First-principles data

At the AFQMC level, orthorhombic calcium hydride (r²SCAN-relaxed geometry) shows an energy of cohesion of 2.81 eV/atom. In experiments on it, the cohesive energy is 2.75 eV per atom.
According to r2SCAN, CsBa2SnS4Cl (space group P21/c, #14) has an energy of cohesion of 4.18 eV/atom.
At the r2SCAN+rVV10 level, Heusler Ni2TiSn shows an energy of cohesion of 5.01 eV/atom.
At the r2SCAN level, CeCu2Si2 (space group I4/mmm, #139) shows an energy of cohesion of 4.83 eV/atom.